First-principles data

r²SCAN+U gives FeNaO₄P in Pnma, No. 62 a sodium phonon band centre of 220 cm^-1, an iron phonon band centre of 192 cm^-1, a phosphorus phonon band centre of 638 cm^-1 and an oxygen phonon band centre of 503 cm^-1.
r²SCAN + SOC predicts that BiSe₃Y in P2₁/m, No. 11 (remark: The undoped crystal's own electrons and holes change the coefficient by 10 μV/K or more up to 10¹⁸ per cm³ at 900 K, and the second set's often at heavier doping and lower temperature too. Those values hang on the gap, and on giving electrons and holes the same relaxation time. r2SCAN usually makes a gap too narrow. HSE06 gives these bands a gap of 1.04 eV) has an undoped Seebeck coefficient at 600 K in the density-of-states scattering model of -270 μV/K and an undoped Seebeck coefficient at 900 K in the density-of-states scattering model of -198 μV/K.
r²SCAN gives Sr2Sn3O8 in C2/m (at 300 K) an a-axis phonon thermal conductivity κ_ph of 7.5 W m⁻¹ K⁻¹, a lattice contribution to the b-axis thermal conductivity of 9.9 W m⁻¹ K⁻¹ and a lattice thermal conductivity along [001] of 11 W m⁻¹ K⁻¹.
r²SCAN predicts that SrCa4S5 in C2/m (at 300 K) has a lattice thermal conductivity of 9.1 W m⁻¹ K⁻¹, an isotopically pure κ_ph of 9.4 W m⁻¹ K⁻¹, a lattice thermal conductivity including grain-boundary scattering (100 nm grains) of 5.9 W m⁻¹ K⁻¹, a lattice contribution to the thermal diffusivity of 5.7 mm²/s, an isochoric heat capacity per unit volume of 1.60 MJ/(m³ K) and a mode-heat-capacity-weighted average anharmonic linewidth as a percentage of frequency of 0.78.
r²SCAN gives Ag₆F₁₂Ir in R-3, No. 148 a total magnetic moment per atom of 0.16 Bohr magnetons per atom.
r²SCAN + SOC gives electrons in Mg5CdS6 in C2/m a maximum PF/τ at room temperature of 7.8 ×10¹⁰ W/(m K² s), a maximum PF/τ at 600 K of 21 ×10¹⁰ W/(m K² s) and a maximum PF/τ at 900 K of 35 ×10¹⁰ W/(m K² s).
r²SCAN+U gives F₆Na₂U in Immm, No. 71 a √⟨u²⟩ per Cartesian component for Na at 0 K of 0.069 Å, a √⟨u²⟩ per Cartesian component for U at 0 K of 0.029 Å and a √⟨u²⟩ per Cartesian component for F at 0 K of 0.067 Å.
r²SCAN + SOC predicts that CaCuN in P4₂/mmc, No. 131 (remark: The undoped crystal's own electrons and holes change the coefficient by 10 μV/K or more up to 10¹⁹ per cm³ at 600 K and up to 10²⁰ at 900 K, and the second set's often at heavier doping and lower temperature too. Those values, of which some even have their sign reversed, hang on the gap, and on giving electrons and holes the same relaxation time. r2SCAN usually makes a gap too narrow. HSE06 gives these bands a gap of 1.36 eV) has a conductivity-to-relaxation-time ratio (undoped, a direction, 300 K) of 0.00074 ×10¹⁸ per Ω m s, a conductivity-to-relaxation-time ratio (undoped, a direction, 600 K) of 0.29 ×10¹⁸ per Ω m s, a conductivity-to-relaxation-time ratio (undoped, a direction, 900 K) of 2.7 ×10¹⁸ per Ω m s, a σ_cc/τ at zero doping and T = 300 K of 0.00029 ×10¹⁸ per Ω m s, a σ_cc/τ at zero doping and T = 600 K of 0.038 ×10¹⁸ per Ω m s and a σ_cc/τ at zero doping and T = 900 K of 0.27 ×10¹⁸ per Ω m s.
r²SCAN gives ZnCN2 in I-42d a stiffness coefficient c11 of 80.8 GPa, a stiffness coefficient c12 of 51.6 GPa, a stiffness coefficient c13 of 98.2 GPa, a stiffness coefficient c33 of 253 GPa, a stiffness coefficient c44 of 23.7 GPa and a stiffness coefficient c66 of 26.7 GPa.
r²SCAN gives wurtzite-derived CdGeN₂ (remark: signs depend on the cell's orientation) an electro-optic coefficient r13 of -0.50 pm/V, an electro-optic coefficient r42 of 0.23 pm/V, an electro-optic coefficient r51 of -0.18 pm/V, an electro-optic coefficient r33 of -0.10 pm/V and an electro-optic coefficient r23 of -0.01 pm/V.
r²SCAN gives CaZrS3 in Pnma (at 300 K) a cubic force at classical thermal amplitudes (% of harmonic) of 17, a percentage contribution of four-phonon processes to the scattering of heat-carrying phonons of 8 and a percentage of κ_lat carried by phonon coherences of 12.
r²SCAN and HSE06 predicts that MnS₂Zn in P3m1, No. 156 (remark: signs depend on the cell's orientation) has a piezoelectric modulus e15 of 0.12 C/m2, a piezoelectric modulus e22 of -0.05 C/m2, a piezoelectric modulus e31 of 0.12 C/m2 and a piezoelectric modulus e33 of -0.19 C/m2.
PBEsol + SOC gives SbSc₄Te₃ in I4/mmm, No. 139 a total e–ph coupling constant of 0.50, a relative contribution of the three lowest phonon branches to λ of 21 %, a superconducting transition temperature of 0.88 K, a T_c^aniso of 1.1 K, a critical temperature T_c estimated with McMillan's equation of 1.1 K and a Tc (Allen-Dynes) of 1.1 K.
r²SCAN + SOC gives Ag₃Ga₃Se₈Si in P-4, No. 81 an undoped Seebeck coefficient at 900 K in the density-of-states scattering model of -780 μV/K.
r²SCAN + SOC gives electrons in the conduction band of Ag₂Ga₂STe₃ in C2, No. 5 a thermoelectric power at 600 K and a carrier density of 1e+18 cm⁻³ of -310 μV/K, a thermoelectric power at 600 K and a carrier density of 1e+19 cm⁻³ of -138 μV/K and a thermoelectric power at 600 K and a carrier density of 1e+20 cm⁻³ of -59 μV/K.
HSE predicts that electrons in the conduction band of AsPrS in Pnma, No. 62 has a thermoelectric power at room temperature and a carrier density of 1e+18 cm⁻³ of -83 μV/K, a thermoelectric power at room temperature and a carrier density of 1e+19 cm⁻³ of -132 μV/K and a thermoelectric power at room temperature and a carrier density of 1e+20 cm⁻³ of -39 μV/K.
r²SCAN predicts that Cu₂SSe₂Si in Cmc2₁, No. 36 has a heat capacity per unit mass at constant volume and 298 K of 0.394 J g⁻¹ K⁻¹.
r²SCAN gives LaN₅Si₃ in P2₁2₁2₁, No. 19 (at a temperature of 300 K) a phonon frequency at 50% of cumulative κ_lat (grain size 100 nm) of 100 cm^-1 and a phonon frequency at 90% of cumulative κ_lat (grain size 100 nm) of 417 cm^-1.
HSE06 + SOC gives free holes in As₂K₂Si in Ibam, No. 72 a maximum PF/τ at room temperature of 9.2 ×10¹⁰ W/(m K² s), a maximum PF/τ at 600 K of 21 ×10¹⁰ W/(m K² s) and a maximum PF/τ at 900 K of 28 ×10¹⁰ W/(m K² s).
r²SCAN predicts that CaClHO in P6₃mc, No. 186 has a u_rms of Ca along c at 298 K of 0.141 Å, an rms displacement of Ca perpendicular to c at 298 K of 0.094 Å, a u_rms of O along c at 298 K of 0.108 Å, an rms displacement of O perpendicular to c at 298 K of 0.108 Å, a u_rms of H along c at 298 K of 0.125 Å and an rms displacement of H perpendicular to c at 298 K of 0.208 Å.
r²SCAN + SOC gives electrons in the conduction band of lithiowodginite (LiO₈Ta₃) a maximum PF/τ at room temperature of 10 ×10¹⁰ W/(m K² s), a maximum PF/τ at 600 K of 20 ×10¹⁰ W/(m K² s) and a maximum PF/τ at 900 K of 25 ×10¹⁰ W/(m K² s).
r²SCAN+rVV10 predicts that Hg3BeSe4 in I-42m has a vibrational free energy at 50 K of 26 meV atom⁻¹, a vibrational free energy at 100 K of 18 meV atom⁻¹, a vibrational free energy at 200 K of -12 meV atom⁻¹, a vibrational free energy at 298 K of -51 meV atom⁻¹, a vibrational free energy at 600 K of -216 meV atom⁻¹ and a vibrational free energy at 1000 K of -494 meV atom⁻¹.
HSE predicts that the Ir 4f7/2 core level of MnP-type IrSi in Pnma has a BE relative to E_F of 59.54 eV.
r²SCAN gives IKO₃ in R3, No. 146 a wavenumber of the most intense infrared band of 720 cm^-1, a maximum IR mode intensity of 1369 km/mol, an infrared intensity sum of 2324 km/mol and a maximum polar-mode LO frequency ω_LO of 815 cm^-1.
r²SCAN predicts that In₃O₈P₂ in I-43d, No. 220 (remark: signs depend on the cell's orientation) has a piezoelectric coefficient d14 of 49.5 pC/N.
r²SCAN predicts that HfO₄Zr in P-4m2, No. 115 has a wavenumber of the most intense infrared band of 452 cm^-1, a maximum IR mode intensity of 3483 km/mol, an infrared intensity sum of 6942 km/mol and a maximum polar-mode LO frequency ω_LO of 735 cm^-1.
r²SCAN gives MgN₂Sn in I-42d, No. 122 a stiffness coefficient c11 of 176 GPa, a stiffness coefficient c12 of 106 GPa, a stiffness coefficient c13 of 115 GPa, a stiffness coefficient c33 of 184 GPa, a stiffness coefficient c44 of 103 GPa and a stiffness coefficient c66 of 95.4 GPa.
r²SCAN gives Ba₂Cu₂O₁₃P₂Te₂ in C2/c, No. 15 (at a temperature of 300 K) a phonon frequency at which cumulative κ_lat reaches 50% of the total of 40 cm^-1 and a phonon frequency at which cumulative κ_lat reaches 90% of the total of 179 cm^-1.
r²SCAN+U predicts that CuFMnO₃ in Imma, No. 74 has a total magnetic moment per atom of 0.00 Bohr magnetons per atom.
r²SCAN + SOC predicts that holes in LiSrTa2O6(OH) in Ama2 has a thermoelectric power at 600 K and a carrier density of 1e+18 cm⁻³ of 779 μV/K, a thermoelectric power at 600 K and a carrier density of 1e+19 cm⁻³ of 581 μV/K, a thermoelectric power at 600 K and a carrier density of 1e+20 cm⁻³ of 385 μV/K and a thermoelectric power at 600 K and a carrier density of 1e+21 cm⁻³ of 202 μV/K.
r²SCAN+rVV10 and r²SCAN predicts that Bi₂CaMgSr in Cmc2₁, No. 36 has a wavenumber of the most intense infrared band of 163 cm^-1, a maximum IR mode intensity of 302 km/mol, an infrared intensity sum of 1105 km/mol and a maximum polar-mode LO frequency ω_LO of 256 cm^-1.
r²SCAN predicts that Gd4Ga2O9 in P21/c (at 300 K) has a κ_L ∥ a (within one 100 nm grain) of 2.0 W m⁻¹ K⁻¹, a phonon thermal conductivity in the b direction inside one 100 nm grain of 1.7 W m⁻¹ K⁻¹ and a c-axis κ_ph within one 100 nm crystallite of 1.5 W m⁻¹ K⁻¹.